Simulation summary

* Nb2W3Al in R-3m: WC calculated E_gap 0.00 eV
* CsLiTeCl6 in P312, no. 149: GGA-PBEsol formation enthalpy -1.27 eV per atom